Computed values

Compound, Space group, Case, Method, Remark, Result
CdHgSeTe, Pmm2, under biaxial strain of -1% in the (001) plane, PBEsol+SOC, -, energy relative to the unstrained structure 0.877 meV/atom; ⟨σ_∥⟩ (tension positive) -0.421 GPa
dolomite CaMgC2O6, -, "(0001) in-plane biaxial strain of -3.6%, no out-of-plane cell relaxation", GGA-PBEsol, -, energy relative to the unstrained structure 27.60 meV/atom; ⟨σ_∥⟩ (tension positive) -11.94 GPa
galena (PbS), Fm-3m, "[001] axis strained by +2.4%, remaining dimensions unchanged", revPBE, -, energy relative to the unstrained structure 5.508 meV/atom; axial stress under uniaxial loading (tensile positive) 2.435 GPa
Hf2ZrSnO8, P1, under uniaxial strain of +2.4% in the [001] direction, r²SCAN, -, energy relative to the unstrained structure 4.330 meV/atom; axial stress under uniaxial loading (tensile positive) 4.761 GPa
Li2CdSnS4, Pmn2_1, under biaxial strain of -1.5% in the (010) plane, SevenNet-0 (machine-learned potential), -, energy relative to the unstrained structure 2.017 meV/atom; ⟨σ_∥⟩ (tension positive) -0.918 GPa
GeSi3O8, Cmmm, under biaxial strain of +1.6% in the (001) plane, PET-OMAD-S+D3(BJ) (machine-learned potential), -, energy relative to the unstrained structure 6.058 meV/atom; ⟨σ_∥⟩ (tension positive) 7.187 GPa
TlGaBi2, P4/mmm, under uniaxial strain of +1.6% in the [100] direction, PET-OMat-S (machine-learned potential), -, energy relative to the unstrained structure 0.747 meV/atom; axial stress under uniaxial loading (tensile positive) 0.517 GPa
purple plague (AuAl2), Fm-3m, under uniaxial strain of +1.5% in the [001] direction, EAM (force field), -, energy relative to the unstrained structure -0.587 meV/atom; axial stress under uniaxial loading (tensile positive) -0.636 GPa
Mg2SSe, P4/mmm, under uniaxial strain of +1.5% in the [110] direction, MACE-MPA-0 (machine-learned potential), -, energy relative to the unstrained structure 1.350 meV/atom; axial stress under uniaxial loading (tensile positive) 1.453 GPa
LaAsTe, Pnma, "(001) in-plane biaxial strain of +3.6%, no out-of-plane cell relaxation", PET-OMat-S (machine-learned potential), -, energy relative to the unstrained structure 30.70 meV/atom; ⟨σ_∥⟩ (tension positive) 4.301 GPa
HfZrN2, Pmmn, "(001) in-plane biaxial strain of +2%, no out-of-plane cell relaxation", r²SCAN, doubtful, energy relative to the unstrained structure 18.28 meV/atom
CuPt-type InGaAs2, -, under biaxial strain of +2% in the (0001) plane, GGA-PBE, -, energy relative to the unstrained structure 7.138 meV/atom; ⟨σ_∥⟩ (tension positive) 2.140 GPa
In2Ga2P3Sb, Amm2, +4.5% shear deformation between [001] and [010], PET-OMat-S (machine-learned potential), -, energy relative to the unstrained structure 6.511 meV/atom; stress in shear 1.812 GPa
rutile (TiO2), -, "(001) in-plane biaxial strain of +1%, no out-of-plane cell relaxation", GFN1-xTB (tight binding), -, energy relative to the unstrained structure 1.663 meV/atom; ⟨σ_∥⟩ (tension positive) 2.815 GPa
C, R-3m, "(0001) in-plane biaxial strain of +2%, no out-of-plane cell relaxation", GFN1-xTB (tight binding), -, energy relative to the unstrained structure 30.23 meV/atom; ⟨σ_∥⟩ (tension positive) 26.77 GPa
W3MoO12, P4/mmm, under uniaxial strain of -2% in the [100] direction, GGA-PBEsol, -, energy relative to the unstrained structure 11.82 meV/atom; axial stress under uniaxial loading (tensile positive) -13.80 GPa